DFT results

crystal, symmetry, case, functional, Debye temperature from elastic constants [K]
NbNi3, Pm-3m, at 7.5 GPa, PBEsol, 283.3